* Ca2Pd5SnGe2 (calcium palladium tin germanide) (space group P4/mbm): DFT (r2SCAN) CIELAB lightness L* 78, a* value 5, color parameter b* 8, CIELAB chroma C* 10
* CaAg2ZnF8 (calcium silver zinc fluoride) (space group P-1): DFT (r2SCAN) splitting between the top valence band and the next same-spin band 0.06 eV
* Ti-Ni-Ga compound TiNiGa (space group P-6m2): DFT (r2SCAN) Bader partial charge averaged over Ti sites 1.33 e, Bader partial charge averaged over Ni sites -0.82 e, Bader partial charge averaged over Ga sites -0.51 e
* Hf-Ta-Nb compound HfTa2Nb (space group Immm): DFT (r2SCAN) first-neighbor distance r(Ta–Nb) 2.79 Å, first-neighbor distance r(Hf–Nb) 2.93 Å
* Sr-Mg-Zn compound SrMgZn3 (space group P4_2/mmc): DFT (r2SCAN) Sr-4d N(EF) per eV per Sr atom 0.95, Zn-3d N(EF) per eV per Zn atom 0.006
* FeTeCl7 (space group P1): r2SCAN+U+rVV10 first-neighbor distance r(Fe–Cl) 2.15 Å, first-neighbor distance r(Te–Cl) 2.32 Å
* Ba2BiMgSe5 (barium bismuth magnesium selenide) (space group Cmc2_1): r2SCAN+rVV10 plasma frequency 1.41 eV, root-mean-square Fermi velocity 1.97 ×10⁵ m/s, figure of merit ρ0λ 53.3 ×10⁻¹⁶ Ω m², lowest Drude plasma frequency 0.96 eV, maximum plasma frequency 1.81 eV, ρλ along the most favorable axis 36.0 ×10⁻¹⁶ Ω m²
* Cu6ScO8 (copper scandium oxide) (space group Fm-3m): DFT (r2SCAN) mean local plus induced spin moment per Cu atom 0.59 μB
* V2Ru2SbAs (space group Pm), 99Ru Mössbauer spectrum: DFT (r2SCAN) mean IS (vs. metallic Ru) -0.15 mm/s
* Gd2Fe2I (gadolinium iron iodide) (space group P6_3/mmc): DFT (r2SCAN) μ_Gd 7.37 μB, μ_Fe -2.43 μB
* YMnTe3 (yttrium manganese telluride) (space group P2_1/m): r2SCAN+rVV10 calculated fundamental gap including spin–orbit effects 0.00 eV
* La2GeN (space group Cmcm): DFT (r2SCAN) imaginary dielectric function ε2 (interband only) at 0.5 eV 18, imaginary dielectric function ε2 (interband only) at 0.75 eV 18, imaginary dielectric function ε2 (interband only) at 1 eV 19, imaginary dielectric function ε2 (interband only) at 1.25 eV 20, imaginary dielectric function ε2 (interband only) at 1.5 eV 13, imaginary dielectric function ε2 (interband only) at 2 eV 11